Computed values

ScPd2Zn in No. 139 by DFT (r2SCAN) → incompressibility 140 GPa